At the optB88-vdW//rev-vdW-DF2 level, H2O adsorbed on Rh(111) with a precoverage of 9.9 CO nm⁻² (slab cell with a surface area of 1.01 nm²) (remark: the same calculation in rev-vdW-DF2 missed its lab check on clean surfaces) shows an adsorption energy (negative if bound) of -0.81 eV and a change in adsorption energy from the clean surface (positive if weaker) of -0.29 eV.